DFT results

Formula; Symmetry; Method; V/N [Å^3/atom]
Sc2In3AlN6; Cmmm; hybrid DFT (HSE06); 11